| Crystal | Symmetry | Case | Method | Result |
|---|---|---|---|---|
| Hf$_5$C$_4$O | R$\bar{3}$m, rhombohedral | using the Ti$_5$C$_4$O cell parameters | DFT-r2SCAN | elastic stiffness c33 758.7 GPa; elastic stiffness c44 355.5 GPa; Poisson's ratio (Hill) 0.266; longitudinal wave speed c$_L$ in a polycrystal 7.470 km/s; v$_t$ (polycrystal) 4.216 km/s; Debye temperature derived from elastic moduli 645.8 K |
| hydrogen iodide (HI) | Pnma, orthorhombic | - | BEEF-vdW | formation energy from the elements -0.12 eV per atom |
| Ni$_2$LaSiN | Cmcm, orthorhombic | - | revTPSS | density of states within about 0.2 eV of the Fermi energy 0.546 states/eV per atom |
| magnesium cadmium tin telluride MgCd$_2$Sn$_2$Te$_5$ | R$\bar{3}$m, rhombohedral | - | DFT-r2SCAN | volume 29.4 Å3/atom |